monoclinic hafnium dioxide [P21/c], point defect H_i, total magnetic moment 1 μB for q = 0 and 0 μB for q = -1
functional: DD-r²SCAN
remark: one charge is never the lowest (negative U); such values missed their lab check
photon energy of vertical emission on electron capture at charge 0, if radiative: 1.31 eV
vertical photoionisation energy for electron release from charge state -1: 5.15 eV

diamond cubic silicon, (Fe_i + H_i) complex, total magnetic moment 2 μB for q = +1 and 3 μB for q = 0, metastable configuration at q = +1
functional: HISS
remark: such values missed their lab check
photon energy of vertical emission on electron capture at charge +1, if radiative: 0.92 eV
vertical photoionisation energy for electron release from charge state 0: 1.16 eV
photon energy of vertical emission on hole capture at charge 0, if radiative: 0.27 eV
vertical hole photoionization energy of the defect in charge state +1: 0.50 eV

4H-silicon carbide, point defect Ta_i, total magnetic moment 1 μB for q = +4 and 0 μB for q = +3
functional: HISS
remark: the same atoms are lower as another defect; an unsure charge correction; such values missed their lab check
photon energy of vertical emission on electron capture at charge +4, if radiative: 2.61 eV
vertical photoionisation energy for electron release from charge state +3: 3.64 eV
vertical hole photoionization energy of the defect in charge state +4: 1.08 eV

beta-silicon nitride, point defect Pd_Si, total magnetic moment 3 μB for q = -1 and 2 μB for q = -2
functional: HISS
remark: the spin is unsure; such values missed their lab check
photon energy of vertical emission on electron capture at charge -1, if radiative: 2.92 eV
vertical photoionisation energy for electron release from charge state -2: 4.39 eV
photon energy of vertical emission on hole capture at charge -2, if radiative: 2.23 eV
vertical hole photoionization energy of the defect in charge state -1: 3.71 eV